Task: estimate the transition-state theory on ωB97M-V//r2SCAN+rVV10 result for the reaction C2F3O2* + H2 → CF3COOH + H* at a full inhibitor layer of CF3COOH (bound by CF3COOH + NH2* → C2O2F3* + NH3; 3.4 per nm²) on amorphous Si3N4 with 4.3 NH2 and 4.3 NH per nm² (1.16 nm² cell, gas at 10 Pa) (remark: r2SCAN+rVV10 missed its lab check on layers' densities and losses; its edge-sharing tetrahedra may be unusually reactive; one patch of a glass that a learned potential made; the slab has a lower form).
Answer: k_B T² d ln k/dT for the reaction from the adsorbed state at 250 °C 2.22 eV, log k (base 10, k in s⁻¹) for the surface reaction from the adsorbed state at 250 °C -11.4, log k_b (base 10, backward reaction, s⁻¹) at 250 °C -4.0, Arrhenius-form activation energy for release of the gaseous product from the surface at 250 °C 0.75 eV, log10 k in s⁻¹ for the product desorption step at 250 °C 9.8 and log10 of the probability of reaction per gas-surface collision at 250 °C -23.6

Q: What does transition-state theory on r2SCAN+rVV10 give for the reaction C6H4N3* + H2O → benzotriazole + OH* at a full inhibitor layer of benzotriazole (bound by benzotriazole → C6H4N3* + ½ H2; 4.7 per nm²) on clean Cu(111) surface (1.48 nm² cell, gas at 10 Pa) (remark: this method missed its lab check on layers' densities and losses; includes a rearrangement of the surface)?
A: The k_B T² d ln k/dT for the reaction from the adsorbed state at 250 °C is 0.03 eV, the log10 of the prefactor of the reaction from the adsorbed state in s⁻¹ at 250 °C is 13.2 and the log k (base 10, k in s⁻¹) for the surface reaction from the adsorbed state at 250 °C is 12.9.

Q: What does transition-state theory on r2SCAN+rVV10 give for the reaction O-H* + Hf(NMe2)4 → O-Hf(NMe2)3* + HNMe2 (Hf(NMe2)4 = tetrakis(dimethylamido)hafnium) at a full inhibitor layer of (dimethylamino)trimethylsilane (bound by SiMe3(NMe2) + H* → SiC3H9* + C2H7N; 3.0 per nm²) on hydroxylated monoclinic ZrO2(-111), with 4.5 bridging OH per nm² (1.33 nm² cell, gas at 10 Pa) (remark: not checked against measurements; from a constrained structure, not a true saddle; with estimated vibrations)?
A: The k_B T² d ln k/dT for the reaction from the adsorbed state at 250 °C is 3.79 eV, the log10 of the prefactor of the reaction from the adsorbed state in s⁻¹ at 250 °C is 7.1, the log k (base 10, k in s⁻¹) for the surface reaction from the adsorbed state at 250 °C is -29.4 and the log10 of the probability of reaction per gas-surface collision at 250 °C is -42.9.

Task: estimate the transition-state theory on rev-vdW-DF2//r2SCAN+rVV10 result for the reaction RuEt(CO)2* + H2 → RuH(CO)2* + C2H6 on methylated amorphous SiO2 (a model of SiOCH), with 2.8 Si-CH3 and 1.4 OH per nm², carrying the product of O-H* + RuCpEt(CO)2 → O-RuEt(CO)2* + CpH (1.45 nm² cell, gas at 10 Pa) (remark: not checked against measurements; one patch of a glass that a learned potential made; the adsorbed molecule has a nearly broken bond; the slab may have a lower form).
Answer: k_B T² d ln k/dT for the reaction from the adsorbed state at 250 °C 0.05 eV and log k (base 10, k in s⁻¹) for the surface reaction from the adsorbed state at 250 °C 12.0

Task: estimate the transition-state theory on rev-vdW-DF2//r2SCAN+rVV10 result for the reaction [C2H3O2]* + MoCl5 → Cl* + [C2H3O2]MoCl4* at a full inhibitor layer of acetic acid (bound by AcOH → C2H3O2* + ½ H2; 5.6 per nm²) on bare TiN(100) (1.78 nm² cell, gas at 10 Pa) (remark: not checked against measurements; each molecule is taken to wait as the bound ion; from a constrained structure, not a true saddle; the adsorbed precursor is ionized, so this holds only at about one per cell; with estimated vibrations).
Answer: k_B T² d ln k/dT for the reaction from the adsorbed state at 400 °C 0.89 eV, log k (base 10, k in s⁻¹) for the surface reaction from the adsorbed state at 400 °C 4.1 and log10 of forward reaction events per site per second at 400 °C, disregarding the reverse reaction 1.2

Q: What does transition-state theory on r2SCAN+rVV10 give for the reaction Hf(NMe2)4 → C8H23HfN4* + H* (by C-H scission; Hf(NMe2)4 = tetrakis(dimethylamido)hafnium) at a full inhibitor layer of 1-hexyne (bound by BuCCH → C6H9* + ½ H2; 5.4 per nm²) on clean W(110) surface (1.48 nm² cell, gas at 10 Pa) (remark: not checked against measurements; from a constrained structure, not a true saddle; with estimated vibrations)?
A: The k_B T² d ln k/dT for the reaction from the adsorbed state at 250 °C is 4.49 eV, the log10 of the prefactor of the reaction from the adsorbed state in s⁻¹ at 250 °C is 8.5, the log k (base 10, k in s⁻¹) for the surface reaction from the adsorbed state at 250 °C is -34.7 and the log10 of the probability of reaction per gas-surface collision at 250 °C is -48.5.

Q: What does transition-state theory on r2SCAN+rVV10 give for the reaction HfCp(NMe2)3 → C11H22HfN3* + H* (by C-H scission; HfCp(NMe2)3 = (cyclopentadienyl)tris(dimethylamido)hafnium) at a full inhibitor layer of benzaldehyde (bound by benzaldehyde → C7H5O* + ½ H2; 2.5 per nm²) on bare Ru(0001) (1.57 nm² cell, gas at 10 Pa) (remark: not checked against measurements; with estimated vibrations)?
A: The k_B T² d ln k/dT for the reaction from the adsorbed state at 250 °C is 1.08 eV, the log10 of the prefactor of the reaction from the adsorbed state in s⁻¹ at 250 °C is 8.4, the log k (base 10, k in s⁻¹) for the surface reaction from the adsorbed state at 250 °C is -2.1 and the log10 of the probability of reaction per gas-surface collision at 250 °C is -12.5.

Task: estimate the transition-state theory on r2SCAN+rVV10 result for the reaction O-H* + HfCl4 → O-HfCl3* + HCl at a full inhibitor layer of CF3COOH (bound by CF3COOH + OH* → C2O2F3* + H2O; 4.2 per nm²), less one molecule per cell, on a-HfO₂ (6.7 OH/nm²) (1.19 nm² cell, gas at 10 Pa) (remark: not checked against measurements; from a constrained structure, not a true saddle; one patch of a glass that a learned potential made; the products lie above the transition state; with estimated vibrations).
Answer: k_B T² d ln k/dT for the reaction from the adsorbed state at 250 °C 0.70 eV, log10 of the prefactor of the reaction from the adsorbed state in s⁻¹ at 250 °C 13.1, log k (base 10, k in s⁻¹) for the surface reaction from the adsorbed state at 250 °C 6.4 and log10 of the probability of reaction per gas-surface collision at 250 °C -5.5

Task: estimate the transition-state theory on HSE06-D3(BJ)//r2SCAN+rVV10 result for the reaction C4H12NOSi* + H2O → C4H13NOSi + OH* at a full inhibitor layer of bis(dimethylamino)dimethylsilane (bound by SiMe2(NMe2)2 + H* → SiC4H12N* + C2H7N; 3.1 per nm²) on a-Ta₂O₅ (4.7 OH/nm²) (1.27 nm² cell, gas at 10 Pa) (remark: r2SCAN+rVV10 missed its lab check on layers' densities and losses; a lower path may exist; one patch of a glass that a learned potential made; the products lie above the transition state; the slab has a lower form).
Answer: k_B T² d ln k/dT for the reaction from the adsorbed state at 250 °C 0.72 eV, log k (base 10, k in s⁻¹) for the surface reaction from the adsorbed state at 250 °C 5.8 and log10 of the probability of reaction per gas-surface collision at 250 °C -9.5

Task: estimate the transition-state theory on r2SCAN+rVV10 result for the reaction [C6H5N]H* + MoO2Br2 → [C6H5N]MoO2Br* + HBr at a full inhibitor layer of aniline (bound by aniline + OH* → C6H6N* + H2O; 4.5 per nm²), less one molecule per cell, on a-Al₂O₃ (7.2 OH/nm²) (1.11 nm² cell, gas at 10 Pa) (remark: not checked against measurements; one patch of a glass that a learned potential made; the slab has a lower form; with estimated vibrations).
Answer: k_B T² d ln k/dT for the reaction from the adsorbed state at 400 °C 1.17 eV, log10 of the prefactor of the reaction from the adsorbed state in s⁻¹ at 400 °C 13.2, log k (base 10, k in s⁻¹) for the surface reaction from the adsorbed state at 400 °C 4.5, log k_b (base 10, backward reaction, s⁻¹) at 400 °C 9.3 and log10 of the probability of reaction per gas-surface collision at 400 °C -7.9

Q: What does transition-state theory on rev-vdW-DF2//r2SCAN+rVV10 give for the reaction Ru(tmm)(CO)3 → Ru(tmm)(CO)2* + CO (Ru(tmm)(CO)3 = tricarbonyl(trimethylenemethane)ruthenium) at a full inhibitor layer of butanethiol (bound by BuSH + OH* → C4H9S* + H2O; 5.6 per nm²), less one molecule per cell, on Cu₂O(100) with a bridging OH density of 5.6 nm⁻², as a model of the native oxide on Cu (1.43 nm² cell, gas at 10 Pa) (remark: not checked against measurements; from a constrained structure, not a true saddle; with estimated vibrations)?
A: The k_B T² d ln k/dT for the reaction from the adsorbed state at 250 °C is 4.05 eV, the log k (base 10, k in s⁻¹) for the surface reaction from the adsorbed state at 250 °C is -26.7 and the log10 of the probability of reaction per gas-surface collision at 250 °C is -40.7.

Task: estimate the transition-state theory on optB88-vdW//r2SCAN+rVV10 result for the reaction Ru(dmbd)(CO)3 → Ru(CO)3* + dmbd* (Ru(dmbd)(CO)3 = tricarbonyl(2,3-dimethylbutadiene)ruthenium) on clean Mo(110) surface (1.12 nm² cell, gas at 10 Pa) (remark: r2SCAN+rVV10 missed its lab check on sticking probabilities; from a constrained structure, not a true saddle; with estimated vibrations).
Answer: k_B T² d ln k/dT for the reaction from the adsorbed state at 250 °C 0.98 eV, log k (base 10, k in s⁻¹) for the surface reaction from the adsorbed state at 250 °C 3.5, log k_b (base 10, backward reaction, s⁻¹) at 250 °C -0.2 and log10 of the probability of reaction per gas-surface collision at 250 °C 0.0

Task: estimate the transition-state theory on r2SCAN+rVV10 result for the reaction O-H* + Ru(dmpd)2 → O-Ru(dmpd)* + Hdmpd (Ru(dmpd)2 = bis(2,4-dimethylpentadienyl)ruthenium) on a-MoO₃ surface (4.1 OH nm⁻²) representing the native oxide of molybdenum (1.46 nm² cell, gas at 10 Pa) (remark: this method missed its lab check on sticking probabilities; a structure isn't fully relaxed; an upper limit; from a constrained structure, not a true saddle; includes a surface proton's move; its electronic state is in doubt; one patch of a glass that a learned potential made; with estimated vibrations).
Answer: k_B T² d ln k/dT for the reaction from the adsorbed state at 250 °C 1.59 eV, log10 of the prefactor of the reaction from the adsorbed state in s⁻¹ at 250 °C 12.6 and log k (base 10, k in s⁻¹) for the surface reaction from the adsorbed state at 250 °C -2.7

Task: estimate the transition-state theory on ωB97M-V//r2SCAN+rVV10 result for the reaction NH2* + aniline → NHPh* + NH3 on 2×1 reconstruction of Si(100) with one NH₂ and one H coadsorbed on each dimer and NH₂ at the same end of every dimer in a row (1.18 nm² cell, gas at 10 Pa) (remark: r2SCAN+rVV10 missed its lab check on sticking probabilities; with estimated vibrations).
Answer: k_B T² d ln k/dT for the reaction from the adsorbed state at 250 °C 1.53 eV, log k (base 10, k in s⁻¹) for the surface reaction from the adsorbed state at 250 °C -3.4, log k_b (base 10, backward reaction, s⁻¹) at 250 °C -2.6 and log10 of the probability of reaction per gas-surface collision at 250 °C -14.8

Q: What does transition-state theory on r2SCAN+rVV10 give for the reaction O-H* + Ru(EtCp)(NC4H4) → O-Ru(EtCp)* + pyrrole (Ru(EtCp)(NC4H4) = (ethylcyclopentadienyl)(pyrrolyl)ruthenium) on a-TiO₂ (4.1 OH/nm²) (1.46 nm² cell, gas at 10 Pa) (remark: this method missed its lab check on sticking probabilities; one patch of a glass that a learned potential made; with estimated vibrations)?
A: The k_B T² d ln k/dT for the reaction from the adsorbed state at 250 °C is 1.03 eV, the log10 of the prefactor of the reaction from the adsorbed state in s⁻¹ at 250 °C is 13.2, the log k (base 10, k in s⁻¹) for the surface reaction from the adsorbed state at 250 °C is 3.3, the log k_b (base 10, backward reaction, s⁻¹) at 250 °C is 6.3 and the log10 of the probability of reaction per gas-surface collision at 250 °C is -0.2.